[DFT (r2SCAN)] HgCd5S2Te4 (P3m1, trigonal): lowest optical phonon frequency at Γ (imaginary shown as negative) = 16.08 cm-1, directionally averaged lattice thermal conductivity κL at 300 K = 1.417 W/(m·K), κ_lat ⊥ c at 300 K = 1.609 W/(m·K), mean κ_lat of the monoisotopic crystal at T = 300 K = 1.427 W/(m·K)
[hybrid DFT (HSE06)] Ti3Au (P4/mmm), +2% biaxial strain in the (001) plane, other dimensions held: lowest optical phonon frequency at Γ (imaginary shown as negative) = 93.86 cm-1
[DFT (r2SCAN)] MgCdBe4Te6 (P3m1): enthalpy of formation = -0.50 eV/atom
[hybrid DFT (HSE06)] Mg2Y6Ga3Si (I4mm, tetragonal): calculated band gap = 0.00 eV
[DFT (r2SCAN)] Li2YSbTe2Se2 (P2/m) (remark: doubtful): electron effective mass m* = 0.32 mₑ
[DFT (r2SCAN)] PtSiS (Pca21, orthorhombic), at 5 GPa: lowest optical phonon frequency at Γ (imaginary shown as negative) = 122.6 cm-1, mean electronic dielectric constant ε∞ = 13.25, n_avg (long-wavelength limit, mean over directions) = 3.640
[DFT (PBEsol)] Cu4Pt (C2/m, monoclinic) (remark: doubtful: it relaxed to a cell whose proportions differ from the given one's by over 8%): incompressibility = 191 GPa
[DFT (PBEsol)] Ca2CoO3 (P-3m1, trigonal): near-Fermi-level density of states (DOS, window half-width ≈ 0.2 eV) = 0.763 states/eV per atom, spin polarization near the Fermi level = -100 %, arithmetic mean of the Voigt and Reuss shear moduli = 46.39 GPa, polycrystalline Young's modulus (Hill) = 125.4 GPa, elastic stiffness constant C11 = 193.2 GPa, elastic stiffness constant C12 = 146.7 GPa
[DFT (r2SCAN)] Lu2BiSbO6 (R3, rhombohedral), -1% biaxial strain in the (0001) plane (remark: without LO-TO splitting): maximum zone-center phonon frequency (no LO-TO splitting) = 698 cm-1
[DFT (r2SCAN)] FeNi7 (Fm-3m), on the lattice of FePd7: calculated band gap = 0.00 eV
[LDA+U] CdZn2Te3 (Cmc21): calculated band gap = 0.93 eV
[DFT (PBEsol)] NiSn (Cmcm, orthorhombic): near-Fermi-level density of states (DOS, window half-width ≈ 0.2 eV) = 0.483 states/eV per atom, ⟨vF⟩ = 6.314 10⁵ m/s
[SCAN] YAu2Al (Fm-3m), on the lattice of YAu2In: calculated band gap = 0.00 eV
[PBEsol on HSE06 bands + SOC] Ba2SrSb2 (P-3m1, trigonal): spherically averaged electron mobility μn (300 K) = 92.47 cm²/(V s), μe in the basal plane at 300 K = 94.30 cm²/(V s), electron mobility μe in the c direction at 300 K = 88.81 cm²/(V s), hole mobility at 300 K averaged over x, y and z = 80.46 cm²/(V s), μh in the basal plane at 300 K = 41.36 cm²/(V s), hole mobility along the c axis at 300 K = 158.7 cm²/(V s)
[PET-OMAD-S (machine-learned potential)] YHf2Rh3 (P4/mmm, tetragonal): incompressibility = 138 GPa
[DFT (PBEsol)] infinite-layer SrCuO2 (P4/mmm, tetragonal), -0.8% biaxial strain in the (001) plane: lowest optical phonon frequency at Γ (imaginary shown as negative) = 148.9 cm-1
[PET-OMAD-S (machine-learned potential)] ZrNbRe2 (P4/mmm, tetragonal) (remark: without LO-TO splitting): maximum zone-center phonon frequency (no LO-TO splitting) = 264 cm-1
[SevenNet-l3i5 (machine-learned potential)] VGe2 (P6222, hexagonal) (remark: without LO-TO splitting): maximum zone-center phonon frequency (no LO-TO splitting) = 264 cm-1
[DFT (r2SCAN)] Ga3B2P5 (Imm2, orthorhombic): calculated band gap = 1.00 eV
[BEEF-vdW] Li2H6PtO6 (P-3) (remark: without LO-TO splitting): maximum zone-center phonon frequency (no LO-TO splitting) = 3641 cm-1
[DFT (r2SCAN)] rammelsbergite (NiAs2): incompressibility = 124 GPa
[DFT (r2SCAN)] RuCo2Ag (P3m1, trigonal), at 3 GPa: near-Fermi-level density of states (DOS, window half-width ≈ 0.2 eV) = 0.755 states/eV per atom, ⟨vF⟩ = 3.617 10⁵ m/s, spin polarization near the Fermi level = -25.78 %, maximum site-projected spin moment = 1.980 μ_B
[DFT (r2SCAN)] CuBi2VO6 (C2/m, monoclinic), on the lattice of CuBi2MnO6 (remark: doubtful: a control may not isolate what it is meant to, or may not be quite as described; without LO-TO splitting): maximum zone-center phonon frequency (no LO-TO splitting) = 701 cm-1
[BEEF-vdW] MgZn7Si4 (P-43m) (remark: doubtful): near-Fermi-level density of states (DOS, window half-width ≈ 0.4 eV) = 0.243 states/eV per atom